At the r2SCAN+rVV10 level, an In atom (bonded to 3 C) of gaseous triethylindium (InEt3) (molecule in vacuo) shows a d(In–C) of 2.19 Å.